At the HSE06 hybrid DFT level, an Al atom (bonded to 3 N at 1.87 to 1.88 Å and 1 Se at 2.38 Å; bonded to the added Se; 1.0 Å into the Al0.25Ga0.75N from the interface at the metal face (0001) of Al0.25Ga0.75N) at an N dangling bond (backed by two Si and one Al) with Se in place of the N (charge +1; spin moment 1 μB; 1.4 Å into the amorphous Si3N4 from the interface at the metal face (0001) of Al0.25Ga0.75N) in a stack of Si3N4 on the polar faces of Al0.25Ga0.75N (remark: one small model of the interface; its carriers may lie in a trap of the stack's own) shows a ground-state Al partial charge from intrinsic atomic orbitals of 0.96 e.
At the HSE06 hybrid DFT level, an Al atom (bonded to 5 O at 1.77 to 2.25 Å; 3.3 Å from the defect's centre; 1.9 Å into the amorphous Al2O3 from the interface at the Ga face (0001) of Al0.25Ga0.75N) at interstitial H (charge +1; 0.7 Å into the amorphous Al2O3 from the interface at the Ga face (0001) of Al0.25Ga0.75N) in a stack of Al2O3/Al0.25Ga0.75N(0001) stack (remark: one small model of the interface; the glass has partly ordered; a bond of the stack has broken) shows a ground-state Al partial charge from intrinsic atomic orbitals of 1.33 e.
According to HSE06 hybrid DFT, an Al atom (bonded to 4 O at 1.69 to 1.95 Å; 3.2 Å from the defect's centre; 0.3 Å into the amorphous InGaZn4O7 from the interface) at an O vacancy (charge 0; 1.0 Å into the amorphous InGaZn4O7 from the interface) in a stack of bilayer of a-Al2O3 on top of a-InGaZn4O7 (remark: one small model of the interface; includes a wider rearrangement of the stack; atoms move off their sites) has a ground-state Al partial charge from intrinsic atomic orbitals of 1.27 e.
At the HSE06 hybrid DFT level, an Al atom (bonded to 3 O at 1.82 to 1.90 Å and 2 Al at 2.66 to 2.83 Å; 1.2 Å from the defect's centre; 3.7 Å into the amorphous Al2O3 from the interface) at an O vacancy (charge 0; 2.8 Å into the amorphous Al2O3 from the interface) in a stack of Al2O3 on As-terminated In0.5Ga0.5As(001) (remark: one small model of the interface; the alloy is an ordered stand-in) shows a ground-state Al partial charge from intrinsic atomic orbitals of 0.86 e.